| Compound | Method | Remark | Result |
|---|---|---|---|
| Na2S5(110) on BaSnO3(110) | r2SCAN+rVV10 | - | work of separation 0.675 J/m²; shortest distance across 2.29 Å; interface dipole -0.659 eV |
| PdGa(100) on ZnSiAs2(100) | r2SCAN+rVV10 | this method failed a lab check: work of separation | work of separation 1.12 J/m² |